Simulation summary

rev-vdW-DF2 gives the reaction AlI4* → AlI3* + I* on Al-terminated Al3Ti(110) a Al-I distance in the transition state (breaking bond) of 2.74 Å, a magnitude of the transition state's imaginary frequency (rigid slab) of 61 cm-1, a net Bader charge on the adsorbate in the transition state of -1.00 e and a zero-point correction to the forward barrier of -0.02 eV. rev-vdW-DF2 predicts that Al(CH3CH(CH2)CH3)2I* → Al(CH3CH(CH2)CH3)2* + I* on the Al-terminated D0₂₃ ZrAl3(110) surface has a Al-I distance in the transition state (breaking bond) of 3.89 Å, a magnitude of the transition state's imaginary frequency (rigid slab) of 23 cm-1, a net Bader charge on the adsorbate in the transition state of -0.58 e and a zero-point correction to the forward barrier of -0.01 eV.